Crystal	Symmetry	Theory	E_onset (direct absorption, α = 1/μm) [eV]	Calculated E_onset − E_g [eV]	E_onset (direct absorption, α = 10/μm) [eV]	Linear absorption coefficient (direct transitions, 589 nm) [per μm]	Theoretical maximum power conversion efficiency of a 0.5 μm thick solar cell from direct absorption [%]
Tl2PaF7	C2/c	r2SCAN shifted to the HSE06 gap	4.57	0.13	4.70	0.00	0.0
RbBiBe₂Cl₈	R3̄, #148	r2SCAN+rVV10 shifted to the HSE06 gap	4.59	0.05	4.63	0.00	0.0
Cs₂Sb₂OF₁₀	P2/c, #13	r2SCAN shifted to the HSE06 gap	6.66	0.30	7.88	0.00	0.0
BaBeTiO4	Cm	r2SCAN shifted to the HSE06 gap	5.96	0.13	6.31	0.00	0.0
BiMoO₄Cl	C2/m, #12	r2SCAN shifted to the HSE06 gap	4.52	0.19	4.74	0.00	0.0
BaMnMo₂O₈	R3̄, #148	r2SCAN+U shifted to the HSE06 gap	3.95	0.07	4.01	0.00	0.1
Sr₂NpTiO₆	C2/m, #12	r2SCAN shifted to the HSE06 gap	2.98	0.06	3.06	0.00	5.0
Li3Tl2Br5	C2/m	r2SCAN shifted to the HSE06 gap+SOC	3.92	0.35	4.28	0.00	0.1
Cs₃ReO₅	Cmcm, #63	r2SCAN shifted to the HSE06 gap	4.22	0.10	4.49	0.00	0.0
Na₂Mo₂O₅(SeO₃)₂	C2/c, #15	r2SCAN shifted to the HSE06 gap	4.00	0.08	4.38	0.00	0.0
CsInSn₂F₈	P1̄, #2	r2SCAN shifted to the HSE06 gap	4.63	0.21	4.80	0.00	0.0
lutetium tribromide	C2/m, #12	r2SCAN+rVV10 shifted to the HSE06 gap	5.46	0.42	5.69	0.00	0.0